Calculated properties

Al diffusion along the Ir(111)/Si-terminated 3C-SiC(111) coincidence interface, 4:3 lattice match, 30° rotation, strains of 1.9% and 1.9% in SiC by r2SCAN (remark: this method missed its lab check; an idealized interface) => Em of the substitutional Al–Ir vacancy pair along [-101] 2.74 eV, Em of the substitutional Al–Ir vacancy pair along [1-21] 2.74 eV